Simulation summary

compound	symmetry	system	method	remark	result
HZO	P2_1	Sc_Hf center, ordered alloy	DD-RSH-CAM	-	shortest Sc–O bond length, q = +1 2.00 Å; Sc displacement from the ideal lattice site, charge state +1 0.29 Å; shortest Sc–O bond length, q = -1 2.06 Å; Sc displacement from the ideal lattice site, charge state -1 0.03 Å
rhombohedral BTO	-	Sc_Ba center	r²SCAN	this charge state isn't settled	shortest Sc–O bond length, q = 0 2.07 Å; Sc displacement from the ideal lattice site, charge state 0 0.87 Å